Within r2SCAN, SrYSc₂GaSiS₂ (Pmmn, no. 59) is found to have a formation energy per atom of -1.55 eV per atom.
Ir3Ge7 (Im-3m) was studied in r2SCAN, where its formation energy per atom equals -0.23 eV per atom.
Within r2SCAN, Rb₂InGaF₆ (Fm3̄m, no. 225) is found to have a formation energy per atom of -2.77 eV per atom.
Within r2SCAN, Mn2MoN3 (P63/mmc) is found to have a formation energy per atom of -0.61 eV per atom.
SrAg₃Ru₄O₁₂ (C2/m, no. 12) was studied in r2SCAN, where its formation energy per atom equals -1.15 eV per atom.
Within r2SCAN, Pd₃Pt₂Be₄ (I4/mmm, no. 139) is found to have a formation energy per atom of -0.61 eV per atom.
BaAuI (Pnma) was studied in r2SCAN+rVV10, where its formation energy per atom equals -1.32 eV per atom.
Bi₄Si₃Se₁₂ (I4̄3d, no. 220) was studied in r2SCAN, where its formation energy per atom equals -0.30 eV per atom.
Within r2SCAN+U+rVV10, Ni(BF₄)F (I4̄, no. 82) is found to have a formation energy per atom of -2.69 eV per atom.
Within r2SCAN, PtGaAl (F4̄3m, no. 216) is found to have a formation energy per atom of -0.81 eV per atom.
Within HSE06, Ag3SiO4 (R3c) is found to have a formation energy per atom of -1.02 eV per atom.
HgO (P3₁21, no. 152) was studied in HSE06, where its formation energy per atom equals -0.28 eV per atom. Measurements on it find a formation enthalpy of -90.5 kJ/mol (yellow, hexagonal).
LiAlGeO₄ (P4₁22, no. 91) was studied in r2SCANh, where its formation energy per atom equals -2.52 eV per atom.
Within r2SCAN, Tl₃Sc₅O₁₂ (R3̄, no. 148) is found to have a formation energy per atom of -2.66 eV per atom.
H-type La₂Si₂O₇ was studied in HSE06, where its formation energy per atom equals -3.35 eV per atom.
TlS₂ (I4/mcm, no. 140) was studied in r2SCAN+rVV10, where its formation energy per atom equals -0.20 eV per atom.